Computed values

[HISS + transition-state theory with r2SCAN prefactors] low-density a-InGaZnO4 containing one V_O, ρ = 5.24 g cm⁻³, 168-atom supercell, sample 1 (remark: a learned potential made the glass; not checked against measurements; corrected for the glass's own relaxation): activation energy of the defect's diffusivity (charge +2, 100 to 400 °C) = 1.55 eV, log10 of the diffusivity's Arrhenius prefactor in cm²/s (charge +2, 100 to 400 °C) = -1.8